Simulation summary

formula; functional; remark; migration energy of the Al–vacancy pair on Rh sites along [310] [eV]; migration energy of the Al–vacancy pair on Rh sites along [-130] [eV]; barrier to aluminum migration by an interstitial or interstitialcy mechanism along [310] [eV]; barrier to aluminum migration by an interstitial or interstitialcy mechanism along [-130] [eV]
Al GB diffusion, Σ5 (001) twist boundary in fcc Rh; PBEsol; the same calculation in r2SCAN missed its lab check; 0.69; 0.70; 0.69; 0.70